DFT results

DFT-HSE06 gives a •Si≡O_3 centre near the Si(001)/SiO$_2$ interface (model 2) (2.6 Å into the amorphous SiO2 from interface 1, total charge +1, reaction: Si-H → bare Si + H on a nearby anion) (remark: one path at one site in one model; the products have a lower arrangement; this method missed its lab check) a back-reaction barrier, E$_b$,rev of 0.66 eV. rev-vdW-DF2//r2SCAN+rVV10 predicts that the reaction GeH3SiH3(g) → GeH3* + SiH3* (dissociative adsorption) at two bonded surface atoms (bare Ge and bare Ge) on otherwise H-terminated Ge(110) (A = 1.36 nm² per surface cell) (remark: r2SCAN+rVV10 missed its lab check on barriers; a lower path may exist; other bonds change too; the product isn't quite the equation's) has a reverse barrier height E$_b$,rev of 0.56 eV. HSE06-D3(BJ)//r2SCAN+rVV10 gives the etch step (*N)2(*NH)Si(NH2) + HF(g) + NH3(g) → (*N)(*NH)SiF(NH2) + *NH + NH3(g) (HF breaking the Si-N back bond (to *N), with NH3 as the proton's relay) on β-Si3N4(0001) with 6.0 NH2 and 6.0 NH per nm² (1.50 nm² cell) (remark: r2SCAN+rVV10 missed its lab check on barriers) an energy barrier of the back reaction from an intermediate of 0.32 eV. r2SCAN+rVV10 gives the reaction Mg(C5H5)2(g) → MgC5H5* + C5H5* (dissociative adsorption; MgC5H5 goes to the N atom and C5H5 to the Ga atom) at two top atoms that face each other across a trough (bare Ga and bare N) on bare GaN(10$\bar{1}$0) surface (A = 1.32 nm² per surface cell) (remark: this method missed its lab check on barriers; a higher saddle may lie on the way; a lower path may exist; crowded by its periodic images; the saddle covers only a later part of the step; the saddle covers only part of the step) a reverse barrier height E$_b$,rev of 0.18 eV.